Within DFT-r2SCAN, a V_O defect in the TiN(001)–a-Al2O3–TiN(001) sandwich (interface 2, a-Al2O3 side, 3.5 Å from the electrode's surface plane, site bonded to 3 Al, 8.6×10¹³ /cm²) (remark: one site in one model; another form of the defect shifts it differently; only its sign was checked against measurements) is found to have a change in the barrier to electrons at the gate electrode (positive when the effective work function goes up) of -0.05 eV.
Within DFT-PBEsol, N-for-O substitution in the Mo(110)/a-Al2O3/Mo(110) stack (excess O: 6.2 nm⁻²) (interface #1, 1.0 Å from the electrode's outermost atomic layer, first shell of 1 Al and 3 Mo, 8.9×10¹³/cm²) (remark: one site in one model; the defect moves or rebonds away from this site; includes a wider rearrangement of the stack; only its sign was checked against measurements) is found to have a change in the barrier to electrons at the gate electrode (positive when the effective work function goes up) of 0.13 eV.
Within LAK, a Ru vacancy in a stack of amorphous Al2O3 between Ru(0001) electrodes (in the electrode's outer plane at interface 1, at a site bonded to 1 O + 9 Ru, 10.5×10¹³ per cm²) (remark: one site in one model; includes a wider rearrangement of the stack; only its sign was checked against measurements) is found to have a change in the barrier to electrons at the gate electrode (positive when the effective work function goes up) of -0.08 eV.
Within DFT-PBEsol, substitutional C on the O site in the Ti3AlC(001)/m-HfO2(001)/Ti3AlC(001) metal–insulator–metal stack (interface #1, 1.5 Å from the electrode's outermost atomic layer, first shell of 2 Hf and 1 Ti, 7.5×10¹³/cm²) (remark: one site in one model; the defect moves or rebonds away from this site; the oxide holds a little charge at the Fermi level; only its sign was checked against measurements) is found to have a change in the barrier to electrons at the gate electrode (positive when the effective work function goes up) of 0.15 eV.
Within DFT-r2SCAN, oxygen vacancy in a metal-insulator-metal structure with amorphous Al2O3 and W(110) electrodes (interface 1, a-Al2O3 side, 3.7 Å from the electrode's surface plane, site bonded to 3 Al, 8.8×10¹³ /cm²) (remark: one site in one model; only its sign was checked against measurements) is found to have a change in the barrier to electrons at the gate electrode (positive when the effective work function goes up) of 0.17 eV.
Within LAK, Al on N's site in a stack of monoclinic HfO2(010) between TiN(001) electrodes with 3.7 more O per nm² (2.4 Å from the electrode's outer plane at interface 1, at a site bonded to 5 Ti, 9.4×10¹³ per cm²) (remark: one site in one model; the defect moves or rebonds away from this site; includes a wider rearrangement of the stack; only its sign was checked against measurements) is found to have a change in the barrier to electrons at the gate electrode (positive when the effective work function goes up) of -0.04 eV.
an O vacancy in a stack of amorphous HfO2 between Pt(111) electrodes (3.5 Å from the electrode's outer plane at interface 1, in the amorphous HfO2, at a site bonded to 3 Hf, 9.9×10¹³ per cm²) was studied in DFT-HSE06 (remark: one site in one model; includes another atom's leaving its site; run without spin; only its sign was checked against measurements), where its change in the barrier to electrons at the gate electrode (positive when the effective work function goes up) equals -0.47 eV.
oxygen vacancy in a metal-insulator-metal structure with amorphous SiO2 and Pt(111) electrodes (interface #1, 1.5 Å from the electrode's outermost atomic layer, first shell of 2 Pt and 1 Si, 9.9×10¹³/cm²) was studied in LAK (remark: one site in one model; includes a wider rearrangement of the stack; run without spin; only its sign was checked against measurements), where its change in the barrier to electrons at the gate electrode (positive when the effective work function goes up) equals 0.06 eV.
Within LAK, Si in place of Ru in the Ru(0001)/SiO2 (amorphous)/Ru(0001) heterostructure with a surplus of 1.1 O per nm² (at interface 1, in the electrode monolayer next to the oxide, with 1 O–defect and 9 Ru–defect bonds, 10.5×10¹³ cm⁻²) (remark: one site in one model; only its sign was checked against measurements) is found to have a change in the barrier to electrons at the gate electrode (positive when the effective work function goes up) of 0.21 eV.
interstitial H in a stack of orthorhombic Hf0.5Zr0.5O2 between W(001) electrodes with 6.0 more O per nm² (0.9 Å from the terminating plane of the electrode at interface 2, density per area 7.5×10¹³ cm⁻²) was studied in DFT-PBEsol (remark: one site in one model; only its sign was checked against measurements), where its change in the barrier to electrons at the gate electrode (positive when the effective work function goes up) equals 0.08 eV.
Within DFT-r2SCAN, O interstitial in a TiN(001)-electroded amorphous Ta2O5 stack with 5.2 extra O atoms per nm² of area (1.8 Å from the terminating plane of the electrode at interface 1, density per area 8.6×10¹³ cm⁻²) (remark: one site in one model; includes a wider rearrangement of the stack; only its sign was checked against measurements) is found to have a change in the barrier to electrons at the gate electrode (positive when the effective work function goes up) of 0.11 eV.
N on O's site in a stack of amorphous ZrO2 between TiN(001) electrodes with 5.2 more O per nm² (2.0 Å from the electrode's outer plane at interface 1, at a site bonded to 1 Ti + 2 Zr, 8.6×10¹³ per cm²) was studied in DFT-PBEsol (remark: one site in one model; only its sign was checked against measurements), where its change in the barrier to electrons at the gate electrode (positive when the effective work function goes up) equals 0.11 eV.
F on O's site in a stack of amorphous SiO2 between Mo(110) electrodes with 1.8 more O per nm² (3.2 Å from the electrode's outer plane at interface 1, in the amorphous SiO2, at a site bonded to 2 Mo + 1 Si, 8.9×10¹³ per cm²) was studied in LAK (remark: one site in one model; the defect moves or rebonds away from this site; includes another atom's leaving its site; includes a wider rearrangement of the stack; only its sign was checked against measurements), where its change in the barrier to electrons at the gate electrode (positive when the effective work function goes up) equals 0.33 eV.
H_i defect in an MIM stack, W(110)/a-HfO2/W(110) (1.6 Å from the terminating plane of the electrode at interface 1, density per area 8.8×10¹³ cm⁻²) was studied in DFT-PBEsol (remark: one site in one model; only its sign was checked against measurements), where its change in the barrier to electrons at the gate electrode (positive when the effective work function goes up) equals 0.02 eV.
Within LAK, substitutional O on the N site in the TaN(001)/m-HfO2(001)/TaN(001) metal–insulator–metal stack (at interface 1 in the electrode's terminating plane, bound to 5 Ta, defect density 7.5×10¹³ per cm²) (remark: one site in one model; only its sign was checked against measurements) is found to have a change in the barrier to electrons at the gate electrode (positive when the effective work function goes up) of -0.03 eV.
Si on Mo's site in a stack of monoclinic HfO2(010) between Mo(110) electrodes with 5.6 more O per nm² (at interface 1, in the electrode monolayer next to the oxide, with 9 Mo–defect and 2 O–defect bonds, 9.4×10¹³ cm⁻²) was studied in DFT-PBEsol (remark: one site in one model; includes another atom's leaving its site; another form of the defect shifts it differently; includes a wider rearrangement of the stack; only its sign was checked against measurements), where its change in the barrier to electrons at the gate electrode (positive when the effective work function goes up) equals -0.01 eV.
Within DFT-PBEsol, O on N's site in a stack of amorphous SiO2 between TiN(001) electrodes with 1.7 more O per nm² (in the electrode's outer plane at interface 1, at a site bonded to 5 Ti, 8.6×10¹³ per cm²) (remark: one site in one model; only its sign was checked against measurements) is found to have a change in the barrier to electrons at the gate electrode (positive when the effective work function goes up) of -0.02 eV.
an O vacancy in a stack of amorphous ZrO2 between Pt(111) electrodes (2.1 Å from the electrode's outer plane at interface 1, at a site bonded to 1 Pt + 3 Zr, 9.9×10¹³ per cm²) was studied in LAK (remark: one site in one model; includes a wider rearrangement of the stack; run without spin; only its sign was checked against measurements), where its change in the barrier to electrons at the gate electrode (positive when the effective work function goes up) equals -0.28 eV.
Within DFT-HSE06, substitutional Cl on the O site in the TaC(001)/m-HfO2(001)/TaC(001) metal–insulator–metal stack (interface #1, 2.3 Å from the electrode's outermost atomic layer, first shell of 2 Hf and 1 Ta, 7.5×10¹³/cm²) (remark: one site in one model; another form of the defect shifts it differently; includes a wider rearrangement of the stack; only its sign was checked against measurements) is found to have a change in the barrier to electrons at the gate electrode (positive when the effective work function goes up) of 0.40 eV.
F_i defect in an MIM stack, Ru(0001)/a-HfO2/Ru(0001) (located in the electrode at a distance of 2.7 Å from interface #1, areal concentration 10.5×10¹³ cm⁻²) was studied in DFT-r2SCAN (remark: one site in one model; only its sign was checked against measurements), where its change in the barrier to electrons at the gate electrode (positive when the effective work function goes up) equals 0.03 eV.
W on Si's site in a stack of amorphous SiO2 between W(110) electrodes with 1.8 more O per nm² (2.2 Å from the outermost electrode plane at interface 1, site bonded to 4 O, 8.8×10¹³ cm⁻²) was studied in LAK (remark: one site in one model; the defect moves or rebonds away from this site; includes another atom's leaving its site; includes a wider rearrangement of the stack; another form of the defect shifts it differently; only its sign was checked against measurements), where its change in the barrier to electrons at the gate electrode (positive when the effective work function goes up) equals 0.29 eV.
an O vacancy in a stack of amorphous HfO2 and amorphous SiO2 between TiN(001) electrodes with 1.7 more O per nm² (2.0 Å off the electrode's outermost plane at interface 2 (with a-SiO2), site: 1 Si + 1 Ti, 8.6×10¹³ per cm²) was studied in DFT-r2SCAN (remark: one site in one model; only its sign was checked against measurements), where its change in the barrier to electrons at the gate electrode (positive when the effective work function goes up) equals 0.19 eV.
a V_O defect in the TaN(001)–a-Al2O3–TaN(001) sandwich (interface #1, 1.9 Å from the electrode's outermost atomic layer, first shell of 2 Al and 1 Ta, 8.0×10¹³/cm²) was studied in DFT-r2SCAN (remark: one site in one model; includes a wider rearrangement of the stack; another form of the defect shifts it differently; only its sign was checked against measurements), where its change in the barrier to electrons at the gate electrode (positive when the effective work function goes up) equals 0.33 eV.
N-site Cl in the TiN(111)/o-phase Hf0.5Zr0.5O2/TiN(111) capacitor enriched in O by 5.6 atoms/nm² (N = 6.3×10¹³ cm⁻², inside the electrode at 0.9 Å from interface 1, first shell of 6 Ti) was studied in DFT-r2SCAN (remark: one site in one model; the oxide holds a little charge at the Fermi level; only its sign was checked against measurements), where its change in the barrier to electrons at the gate electrode (positive when the effective work function goes up) equals 0.08 eV.